Computed values

| Compound | Case | Theory | Remark | Result |
|---|---|---|---|---|
| a-InGaZnO4 with OH coverage of 6.9 nm⁻² | surface Ga atom (bonded to 4 O, and to N of the adsorbate; 0.6 Å below the adsorbate-free surface's top heavy atom) beside intact adsorbed Ta(NMe2)5, areal coverage of 0.86 per square nanometer | PBEsol ΔSCF on r²SCAN+rVV10 geometries | its lab check passed, but had no case like this; one small patch, and a learned potential made the glass; the surface is metastable, as it has a lower form; at best metastable, as a reacted form is lower | binding energy offset of the gallium 2p3/2 photoemission peak from the substrate's own peak 0.12 eV |
| tetragonal (P42/nmc) ZrO2 with Sr on 9.38% of the cation sites and compensating vacancies on 4.69% of the O sites | stress-free, one quasi-random Zr29Sr3O61 cell | LDA | not checked against measurements; the tetragonal cell is distorted, and is tetragonal only on average; nearer to cubic than to tetragonal | min(a_pc, b_pc, c_pc) 5.087 Å; middle pseudocubic lattice parameter 5.102 Å; maximum pseudocubic lattice parameter 5.110 Å |
| hydrogen-passivated Si(100)-2×1 surface with a single H on every dimer atom | C atom (in CH3Zn; bonded to 3 H and Zn) of reacted ZnMe2 (split into CH3Zn (on Si) and CH3 (on Si)), areal coverage of 0.85 per square nanometer | HSE06 ΔSCF on r²SCAN+rVV10 geometries | its lab check passed, but had no case like this; other products may be lower; a charge-transfer final state, so the main line may lie higher | C 1s core-level binding energy (CLBE, from the surface's pre-adsorption vacuum level, aligned to one measured peak) 288.54 eV |
| fluorine interstitial (F_i) in amorphous In-Zn oxide with In:Zn = 2:1 | fluoride site in the -1 state, F bound to 3 Zn (2.01, 2.08, 2.29 Å), E_F at the CB edge, vs. ½F2 | HSE06 | a learned potential made the glass; not checked against measurements; one site in one model | ΔE_f (charge -1) -2.65 eV |